Within rev-vdW-DF2//r²SCAN+rVV10, tris(methylcyclopentadienyl)yttrium adsorbed on a full inhibitor layer of aniline (bound by aniline → C6H6N* + ½ H2; 2.7 per nm²) on clean W(110) surface (1.48 nm² surface unit cell) (remark: not checked against measurements) is found to have a molecular adsorption energy (negative if bound) of -0.89 eV. The reaction O-H* + Mn(iPr-amd)2 → O-Mn(iPr-amd)* + HiPr-amd (Mn(iPr-amd)2 = bis(N,N'-diisopropylacetamidinato)manganese) at a full inhibitor layer of (dimethylamino)trimethylsilane (bound by SiMe3(NMe2) + H* → SiC3H9* + C2H7N; 2.8 per nm²) on amorphous SiO2 surface bearing 4.1 OH groups per nm² (lateral cell area 1.45 nm², under 10 Pa of gas) was studied in transition-state theory on HSE06-D3(BJ)//r²SCAN+rVV10 (remark: not checked against measurements; a higher saddle may lie on the way; one patch of a glass that a learned potential made; the slab has a lower form; with estimated vibrations), where its activation energy for reaction out of the adsorbed state from the Arrhenius equation at 250 °C equals 3.20 eV, its log10 k_fwd (k_fwd in s⁻¹, adsorbed reactant) at 250 °C equals -21.6, its log10 of the back-reaction rate constant in s⁻¹ at 250 °C equals 0.4 and its log10 of the reactive uptake coefficient at 250 °C equals -33.7. Tris(dimethylamino)silane adsorbed on a full inhibitor layer of butanethiol (bound by BuSH → C4H9S* + ½ H2; 5.7 per nm²), less one molecule per cell, on bare Ru(0001) (1.57 nm² cell) was studied in optB88-vdW//r²SCAN+rVV10 (remark: not checked against measurements), where its molecular adsorption energy (negative if bound) equals -0.82 eV. Within r²SCAN+rVV10, the reaction Hf(NO3)4 → Hf(NO3)3* + NO3* at a full inhibitor layer of aniline (bound by aniline + OH* → C6H6N* + H2O; 4.2 per nm²) on amorphous HfO2 with 6.7 OH per nm² (1.19 nm² cell) (remark: not checked against measurements; one patch of a glass that a learned potential made; other bonds change too) is found to have an adsorbed-product state energy with respect to the isolated reactants of 1.15 eV.